Task: estimate the DFT (r2SCAN) result for Zr2NiAs2 [P63/mmc].
Answer: shear modulus μ 73 GPa and Young's modulus (Y) 189 GPa

Task: estimate the r2SCAN+DMFT at 600 K, paramagnetic result for normal spinel manganese gallate (double counting: following, kelvin: 600).
Answer: DMFT-calculated electronic gap of the paramagnet 3.2 eV, largest screened local moment along one axis from paramagnetic DMFT 4.83 μB and maximum DMFT instantaneous local moment √⟨m_z²⟩ 4.84 μB

Q: What does a hydrogen-like model (on r2SCAN+rVV10's band mass) give for the hydrogen interstitial in silver plumbite [C2/c] (remark: a hydrogen-like estimate)?
A: The DD-RSH-CAM depth of the defect's deepest level from the nearer band edge is 0.05 eV and the DD-RSH-CAM donor level of H_i below the conduction band minimum is 0.05 eV.

Task: estimate the DFT (r2SCAN) result for ScPtP(210) [Pnma].
Answer: specific surface energy 0.98 J/m2

Q: What does DFT (r2SCAN) give for Ag2HgSiTe3Se(010) [Cm]?
A: The r2SCAN E_ads(CH4, molecular) is -0.12 eV.

Task: estimate the RPBE result for TlSe-type InGaSe2(110) (remark: perhaps lowered by a distortion).
Answer: specific surface energy 0.31 J/m2

Q: What does HSE06+D3 give for Bi2Sn2S5 [P-3m1]?
A: The enthalpy of formation is -0.41 eV per atom.

Task: estimate the HSE06, as a correction to r2SCAN+rVV10 result for Ho5V2O12(11-2) [C2/m] (remark: about 0.3 eV less on a face of like energy; the crystal distorts in a learned potential; 4f levels left out).
Answer: HSE06 ionization potential 6.25 eV and E_vac − E_C (HSE06) 4.66 eV

Q: What does DFT (r2SCAN) give for CaB2C6 [Amm2]?
A: The net magnetic moment μ is 0.00 Bohr magnetons per atom.

Task: estimate the DFT (r2SCAN) result for Sc2Mg2Ag [I4/mmm].
Answer: volume per atom 22.0 Å^3/atom

Q: What does r2SCAN+rVV10 give for CsInTe [Cmcm]?
A: The ρ_calc is 5.01 g/cm³, the E_compound − E_competing phases is 38 meV atom⁻¹, the atomization energy per atom is 2.81 eV per atom and the electronic density of states at the Fermi level N(E_F) is 0.04 per eV per atom.

Task: estimate the DFT (r2SCAN) result for Ta3Ag2N [P4132].
Answer: ρ_calc 14.37 g/cm³, E_compound − E_competing phases 241 meV atom⁻¹, atomization energy per atom 6.01 eV per atom and electronic density of states at the Fermi level N(E_F) 0.59 per eV per atom

Task: estimate the DFT (r2SCAN) result for Mn2Pd3 [Cmmm] (elements: metals).
Answer: lowest formation energy of an A_B + B_A antisite defect pair -0.06 eV

Task: estimate the DFT (r2SCAN) result for the (010) surface of Li2Ag4In3 [C2/m].
Answer: electron work function 4.14 eV

Task: estimate the DFT (r2SCAN) result for YZnSn [P63/mmc].
Answer: enthalpy of formation -0.69 eV per atom

Q: What does the study of adsorption in HSE06+D4 (starting from r2SCAN's structures) give for lithium chromium titanate(110) [Imma]?
A: The adsorption energy of hydrogen from HSE06 with the D4 dispersion correction is -0.42 eV.